Simulation summary

With DFT (r2SCAN), we obtain for fcc Cu with Mg at its Σ27 (115)[1-10] symmetric tilt grain boundary (on Cu sites, solute coverage 1.0 atoms/nm²) (remark: may depend on the cell's size) a shortest Mg-Cu contact of 2.58 angstrom, a Bader partial charge on the Mg solute of 1.59 e and a change in grain boundary normal expansion with respect to the clean boundary of 0.05 angstrom.